Calculated properties

| crystal | case | functional | remark | result |
|---|---|---|---|---|
| rutile GeO2 (P42/mnm) doped with H on 2.08% of the O sites (1.5×10²¹ cm⁻³) | periodic dopants in charge state q = 0, undoped lattice parameters from r2SCAN, w/o SOC | TASK on r2SCAN geometries | not checked against measurements; the band is ill-defined, so it's taken as rigid; the Fermi level is uncertain; dopant states pin the Fermi level, so the carrier count is an estimate | Fermi level position with respect to the conduction band edge (E_F − E_c) 0.693 eV |
| wurtzite CdS (P6₃mc) in which 1.39% of the Cd sites hold In, a dopant density of 2.8×10²⁰ cm⁻³ | periodically arranged neutral impurities, cell dimensions from r2SCAN+rVV10 for the undoped crystal, no spin-orbit interaction | r2SCAN | not checked against measurements | ε_F − ε_c for rigid undoped-host bands at matched electron concentration 0.679 eV; DOS(E_F) of the pristine host under equivalent rigid-band electron doping 8.2e+20 per eV per cm³ |
| SnO2 (space group P42/mnm) with 1.04% of the O atoms replaced by Br (5.7×10²⁰ cm⁻³) | periodic doping, neutral dopants in a C_2v configuration, cell held at the pristine r2SCAN size and shape, no spin-orbit interaction | TASK on r2SCAN geometries | not checked against measurements; another form is close in energy, and other methods may prefer it | Fermi level relative to the conduction band minimum of the undoped host at the same electron concentration with a jellium background 0.829 eV |
| MgZnO2 (Pmc21) with Ce replacing 12.5% of the Mg atoms, i.e. 2.6×10²¹ Ce atoms per cm³ | ordered alloy, neutral dopants in a periodic supercell, undoped r2SCAN lattice parameters, without SOC | LAK on r2SCAN geometries | not checked against measurements | ε_F − ε_c for rigid undoped-host bands at matched electron concentration 1.553 eV; DOS(E_F) of the pristine host under equivalent rigid-band electron doping 3.4e+21 per eV per cm³ |
| Ce-doped Zn2SnO4 (P4122), 6.25% Ce_Zn, 1.5×10²¹ cm⁻³ | dopants: neutral and periodic, site neighbors: 4 O, lattice: undoped r2SCAN, site symmetry: 2, SOC: off | r2SCAN | not checked against measurements | Fermi level relative to the conduction band minimum of the undoped host at the same electron concentration with a jellium background 1.388 eV |
| MgZnO2 (Pmc21) with F replacing 3.12% of the O atoms, i.e. 1.3×10²¹ F atoms per cm³ | ordered alloy, periodic array of neutral dopants, site beside 2 Mg and 2 Zn, at the undoped r2SCAN lattice, site symmetry m, no spin-orbit coupling | r2SCAN | not checked against measurements; another form is close in energy, and other methods may prefer it | Fermi level position with respect to the conduction band edge (E_F − E_c) 1.068 eV |
| In2O3 (Ia-3) with Br on 1.04% of the O sites (4.8×10²⁰ cm⁻³) | periodic array of neutral dopants, at the undoped r2SCAN lattice, no spin-orbit coupling | r2SCAN | not checked against measurements | Fermi level position with respect to the conduction band edge (E_F − E_c) 0.843 eV |
| InN (P63mc) with Te on 1.39% of the N sites (4.5×10²⁰ cm⁻³) | periodic array of neutral dopants, at the undoped r2SCAN lattice, no spin-orbit coupling | r2SCAN | not checked against measurements | ε_F − ε_c for rigid undoped-host bands at matched electron concentration 1.253 eV; DOS(E_F) of the pristine host under equivalent rigid-band electron doping 1.1e+21 per eV per cm³ |
| GaSb:S (F-43m, [S] = 1.1×10²¹ cm⁻³, 6.25% of the Sb sublattice) | periodically arranged neutral impurities, cell dimensions from r2SCAN+rVV10 for the undoped crystal, no spin-orbit interaction | LAK on r2SCAN geometries | not checked against measurements; the band is ill-defined at some k-points; the Fermi level is uncertain; the sampled k-points may miss some valleys | Fermi level position with respect to the conduction band edge (E_F − E_c) 0.774 eV |
| cubic BN (F-43m) with S on 6.25% of the N sites (5.3×10²¹ cm⁻³) | periodic array of neutral dopants, at the undoped r2SCAN lattice, no spin-orbit coupling | TASK on r2SCAN geometries | not checked against measurements | Fermi level relative to the conduction band minimum of the undoped host at the same electron concentration with a jellium background 1.211 eV |
| BAs:S (F-43m, [S] = 2.3×10²¹ cm⁻³, 6.25% of the As sublattice) | periodic dopants in charge state q = 0, undoped lattice parameters from r2SCAN, w/o SOC | r2SCAN | not checked against measurements; the Fermi level is uncertain | Fermi level position with respect to the conduction band edge (E_F − E_c) 0.416 eV |
| MgZnO2 (Pmc21) with Hf replacing 6.25% of the Mg atoms, i.e. 1.3×10²¹ Hf atoms per cm³ | ordered alloy, neutral dopants in a periodic supercell, undoped r2SCAN lattice parameters, without SOC | TASK on r2SCAN geometries | not checked against measurements | Fermi level position with respect to the conduction band edge (E_F − E_c) 1.451 eV |
| InSb (space group F-43m) doped with 2.3×10²⁰ cm⁻³ Te occupying 1.56% of the Sb sublattice | periodically arranged neutral impurities, cell dimensions from r2SCAN+rVV10 for the undoped crystal, no spin-orbit interaction | TASK on r2SCAN geometries | not checked against measurements | ε_F − ε_c for rigid undoped-host bands at matched electron concentration 0.899 eV; DOS(E_F) of the pristine host under equivalent rigid-band electron doping 1.9e+21 per eV per cm³ |
| cubic BN (F-43m) with Se/(Se+N) = 1.56% (1.3×10²¹ cm⁻³) | periodic dopants in charge state q = 0, undoped lattice parameters from r2SCAN, w/o SOC | LAK on r2SCAN geometries | not checked against measurements | ε_F − ε_c for rigid undoped-host bands at matched electron concentration 0.467 eV; DOS(E_F) of the pristine host under equivalent rigid-band electron doping 4.5e+21 per eV per cm³ |
| Zn2SnO4 (P4122) with Cl on 6.25% of the O sites (3.1×10²¹ cm⁻³) | periodic array of neutral dopants, site beside 3 Zn and 1 Sn, at the undoped r2SCAN lattice, no spin-orbit coupling | TASK on r2SCAN geometries | not checked against measurements | Fermi level relative to the conduction band minimum of the undoped host at the same electron concentration with a jellium background 1.843 eV |
| ZnO (P63mc) with Lu on 1.39% of the Zn sites (5.9×10²⁰ cm⁻³) | periodic array of neutral dopants, at the undoped r2SCAN lattice, no spin-orbit coupling | r2SCAN | not checked against measurements | Fermi level position with respect to the conduction band edge (E_F − E_c) 0.860 eV |
| anatase TiO2 (I41/amd) containing 4.6×10²⁰ cm⁻³ substitutional F on O sites (0.781% site fraction) | periodic dopants in charge state q = 0, undoped lattice parameters from r2SCAN, w/o SOC | LAK on r2SCAN geometries | not checked against measurements | Fermi level relative to the conduction band minimum of the undoped host at the same electron concentration with a jellium background 0.206 eV |
| MgZnO2 (Pmc21) with Sb on 6.25% of the Zn sites (1.3×10²¹ cm⁻³) | ordered alloy, periodic array of neutral dopants, at the undoped r2SCAN lattice, site symmetry m, no spin-orbit coupling | LAK on r2SCAN geometries | not checked against measurements; another form is close in energy, and other methods may prefer it | ε_F − ε_c for rigid undoped-host bands at matched electron concentration 1.084 eV; DOS(E_F) of the pristine host under equivalent rigid-band electron doping 2.3e+21 per eV per cm³ |
| 3C-SiC (F-43m) with Se on 3.12% of the Si sites (1.5×10²¹ cm⁻³) | periodic array of neutral dopants, at the undoped r2SCAN lattice, site symmetry -43m, no spin-orbit coupling | TASK on r2SCAN geometries | not checked against measurements; another form is close in energy, and other methods may prefer it; the Fermi level is uncertain | Fermi level position with respect to the conduction band edge (E_F − E_c) 0.892 eV |
| P-4m2 GaAlAs2 doped with 1.4×10²¹ cm⁻³ Si (12.5% of the Al sites) | ordered alloy, neutral dopants in a periodic supercell, undoped r2SCAN lattice parameters, without SOC | TASK on r2SCAN geometries | not checked against measurements; the sampled k-points may miss some valleys | Fermi level position with respect to the conduction band edge (E_F − E_c) 0.543 eV |
| InGaZnO4 (R3m) with Zr on 4% of the In sites (4.9×10²⁰ cm⁻³) | crystal with Ga and Zn in separate layers, periodic array of neutral dopants, at the undoped r2SCAN lattice, no spin-orbit coupling | r2SCAN | not checked against measurements | Fermi level position with respect to the conduction band edge (E_F − E_c) 0.775 eV |
| BAs (space group F-43m) doped with 5.7×10²⁰ cm⁻³ Te occupying 1.56% of the As sublattice | periodic dopants in charge state q = 0, undoped lattice parameters from r2SCAN, w/o SOC | LAK on r2SCAN geometries | not checked against measurements | Fermi level relative to the conduction band minimum of the undoped host at the same electron concentration with a jellium background 0.192 eV |
| cubic ZnS (F-43m) containing 4.0×10²⁰ cm⁻³ substitutional Br on S sites (1.56% site fraction) | periodic dopants in charge state q = 0, undoped lattice parameters from r2SCAN, w/o SOC | LAK on r2SCAN geometries | not checked against measurements | ε_F − ε_c for rigid undoped-host bands at matched electron concentration 0.680 eV; DOS(E_F) of the pristine host under equivalent rigid-band electron doping 1.2e+21 per eV per cm³ |
| AlP (space group F-43m) doped with 3.8×10²⁰ cm⁻³ Si occupying 1.56% of the Al sublattice | periodic dopants in charge state q = 0, undoped lattice parameters from r2SCAN, w/o SOC | TASK on r2SCAN geometries | not checked against measurements | ε_F − ε_c for rigid undoped-host bands at matched electron concentration 0.245 eV; DOS(E_F) of the pristine host under equivalent rigid-band electron doping 2.5e+21 per eV per cm³ |